{"compound": "antiperovskite Co3SnC", "space_group": "Pm-3m", "system": "-2.4% biaxial strain in the (001) plane", "method": "WC", "magnetic moment [μB per atom]": 0.2}
{"compound": "tetragonal Mn₂SeTe", "space_group": "P4̄m2, #115", "system": "on the lattice of Cd2SeTe", "method": "r2SCAN", "magnetic moment [μB per atom]": 2.5}
{"compound": "orthorhombic CsKFe₄As₄", "space_group": "Cmmm, #65", "system": "-2.25% uniaxial strain along [100]", "method": "RPBE", "magnetic moment [μB per atom]": 0.3}
{"compound": "Ru2CoCu", "space_group": "Pmm2", "method": "PBEsol", "magnetic moment [μB per atom]": 0.4}
{"compound": "rhombohedral LiMn₈O₁₃", "space_group": "R3̄, #148", "method": "PBE+U", "magnetic moment [μB per atom]": 1.4}
{"compound": "orthorhombic VW₂NbS₈", "space_group": "Pmm2, #25", "system": "+2% uniaxial strain along [100]", "method": "LDA", "magnetic moment [μB per atom]": 0.0}
{"compound": "rhombohedral Ca₂LaRuO₆", "space_group": "R3̄, #148", "system": "on the lattice of Ba2LaRuO6", "method": "RPBE", "magnetic moment [μB per atom]": 0.3}
{"compound": "Cs2RbCrF7", "space_group": "Cmmm", "method": "r2SCAN", "magnetic moment [μB per atom]": 0.2}